Crystal; Symmetry; Case; Theory; Remark; Result
Ge2MgTe4; R-3m; no spin; r2SCAN+rVV10; -; volume 27.4 Å³/atom
MgInAlTe4; I-4; (101) surface; r2SCAN meta-GGA; may be polar; surface energy 0.41 J/m2
orthorhombic perovskite CrO3Sc; -; -; r2SCANh; -; volume 9.9 Å³/atom
ZnScGaO4; C2/m; -; r2SCAN+rVV10; -; volume 11.2 Å³/atom
B3Ca4LuO10; Cm; -; r2SCAN meta-GGA; -; "density 3.99 g/cm³; energy above competing phases 6 meV/atom; cohesive energy 6.52 eV/atom"
CsHgPrSe3 (1 1 0); Cmcm; -; r2SCAN+rVV10; -; surface energy 0.48 J/m2
CdGd2Mg3; P6_3/mmc; -; r2SCAN meta-GGA; -; surface energy of the lowest termination of the easiest face 0.87 J/m²
Ag2CdS2SiTe2; C2; -; HSE06 with spin-orbit coupling where it matters, at 300 K; -; density-of-states mass of the holes in HSE06 0.90 mₑ
Lu2O6U; P2/c; -; an optimally tuned hybrid (PBE-based, with a spin-orbit correction); -; calculated excess of the least direct gap over the band gap, by the optimally tuned hybrid 0.00 eV
PbIn2O5; Cmcm; -; HSE06 hybrid DFT; -; formation energy -1.27 eV/atom
Zr3Te; I-4; -; r2SCAN meta-GGA; -; "shear modulus 43 GPa; Young's modulus 114 GPa"
WZ InP; -; -; the study of doping limits (r2SCAN+rVV10, against HSE06's band edges); -; "n-type doping limit below the conduction-band bottom -0.77 eV; p-type doping limit above the valence-band top -0.57 eV"